* Cu2FeSnS4 [I-42m]: r²SCAN electrons per atom (filled shells, Cu 3d) 9.7, band centre from the valence band top (filled shells, Cu 3d) -2.09 eV, electrons per atom (filled shells, Fe 3d) 6.4, band centre from the valence band top (filled shells, Fe 3d) -3.16 eV, electrons per atom (filled shells, Sn 5s) 1.3, band centre from the valence band top (filled shells, Sn 5s) -8.84 eV
* C14H19NO3 [Cc, No. 9]: r2SCAN+rVV10 electrons per atom (filled shells, N 2p) 3.8, band centre from the valence band top (filled shells, N 2p) -5.51 eV
* Cs2Pb3F8 [C2/m, No. 12]: r²SCAN electrons per atom (filled shells, Cs 5p) 6.0, band centre from the valence band top (filled shells, Cs 5p) -6.23 eV, electrons per atom (filled shells, Pb 6s) 1.9, band centre from the valence band top (filled shells, Pb 6s) -4.89 eV, electrons per atom (filled shells, Pb 6p) 0.7, band centre from the valence band top (filled shells, Pb 6p) -3.34 eV
* BaPtGa [P213, No. 198]: r²SCAN electrons per atom (filled shells, Ga 4p) 2.4, band centre from the Fermi level (filled shells, Ga 4p) -2.46 eV
* Zr2Ir6B [P4/mmm, No. 123]: r²SCAN electrons per atom (filled shells, Zr 4d) 2.9, band centre from the Fermi level (filled shells, Zr 4d) -3.56 eV, electrons per atom (filled shells, Ir 5d) 7.9, band centre from the Fermi level (filled shells, Ir 5d) -3.51 eV, electrons per atom (filled shells, B 2p) 2.6, band centre from the Fermi level (filled shells, B 2p) -6.21 eV
* NaMgGaF6 [P-31c]: r²SCAN electrons per atom (filled shells, Ga 4s) 0.4, band centre from the valence band top (filled shells, Ga 4s) -4.38 eV, electrons per atom (filled shells, Ga 4p) 0.5, band centre from the valence band top (filled shells, Ga 4p) -2.58 eV, electrons per atom (filled shells, F 2p) 5.7, band centre from the valence band top (filled shells, F 2p) -1.16 eV
* ordered TiGe0.5Si0.5 [P21/m, No. 11]: r²SCAN electrons per atom (filled shells, Si 3p) 3.0, band centre from the Fermi level (filled shells, Si 3p) -3.99 eV
* La3PdGe3 [Imm2, No. 44]: r²SCAN electrons per atom (filled shells, La 5d) 2.1, band centre from the Fermi level (filled shells, La 5d) -2.00 eV, electrons per atom (filled shells, La 4f) 0.2, band centre from the Fermi level (filled shells, La 4f) -1.52 eV, electrons per atom (filled shells, Pd 4d) 9.2, band centre from the Fermi level (filled shells, Pd 4d) -3.45 eV